First-principles data

Ag3F4 (space group I4/mmm, #139) by r2SCAN meta-GGA => density of states at the Fermi level 0.57 per eV per atom
HfTiSnC (space group P-6m2, #187) by r2SCAN meta-GGA => density of states at the Fermi level 0.41 per eV per atom
Hf4Co4Si7 (space group I4/mmm) by r2SCAN meta-GGA => density of states at the Fermi level 0.34 per eV per atom
Ta5WMo4 (space group P4/mmm, #123) by r2SCAN meta-GGA => density of states at the Fermi level 0.64 per eV per atom
Tb5Ru19P12 (space group P-62m, #189) by r2SCAN meta-GGA => density of states at the Fermi level 0.42 per eV per atom
LuPtSi (space group Pnma, #62) by r2SCAN meta-GGA => density of states at the Fermi level 0.35 per eV per atom
Sr2SnBi2 (space group P4/mbm, #127) by r²SCAN+rVV10 => density of states at the Fermi level 0.56 per eV per atom
Rb2K2Hg2O (space group C2/m, #12) by r2SCAN meta-GGA => density of states at the Fermi level 0.28 per eV per atom
V6GaAl5 (space group Immm) by r2SCAN meta-GGA => density of states at the Fermi level 0.36 per eV per atom
TbRuAsO (space group P4/nmm, #129) by r2SCAN meta-GGA => density of states at the Fermi level 0.23 per eV per atom
Hf6InSb2 (space group P-62m, #189) by r2SCAN meta-GGA => density of states at the Fermi level 0.30 per eV per atom
SrCa7Mn6Fe2O24 (space group Amm2) by r²SCAN+U => density of states at the Fermi level 0.060 per eV per atom
Ba2PdZn3Sn4 (space group P-4m2, #115) by r2SCAN meta-GGA => density of states at the Fermi level 0.41 per eV per atom
ScNi15Ge4 (space group P4/mmm, #123) by r2SCAN meta-GGA => density of states at the Fermi level 0.60 per eV per atom
SrPd2SbAs (space group I4/mmm, #139) by r2SCAN meta-GGA => density of states at the Fermi level 0.40 per eV per atom
double perovskite Ba2LuReO6 by r2SCAN meta-GGA => density of states at the Fermi level 0.43 per eV per atom
Ni13Ga5 (space group C2/m, #12) by r2SCAN meta-GGA => density of states at the Fermi level 0.65 per eV per atom
CuMnCrSe4 (space group Imma, #74) by r2SCAN meta-GGA => density of states at the Fermi level 0.29 per eV per atom
TaCuGa (space group Amm2, #38) by r2SCAN meta-GGA => density of states at the Fermi level 0.34 per eV per atom
TaMoRhPt (space group Pmmm, #47) by r2SCAN meta-GGA => density of states at the Fermi level 0.44 per eV per atom
Y4AgSe3 (space group Cmmm, #65) by r2SCAN meta-GGA => density of states at the Fermi level 0.64 per eV per atom
CoNiGa3 (space group Imma) by r2SCAN meta-GGA => density of states at the Fermi level 0.32 per eV per atom
NbPd2Pt4 (space group C2/m, #12) by r2SCAN meta-GGA => density of states at the Fermi level 0.77 per eV per atom
ErReB4 (space group Pbam) by r2SCAN meta-GGA => density of states at the Fermi level 0.25 per eV per atom